## PdPtS2 (I4122)
HSE06 results
remark: doubtful: it includes the strain energy of another functional's geometry
PtS–PdS mixing energy (P42/mmc endmembers as reference): -0.165 meV atom⁻¹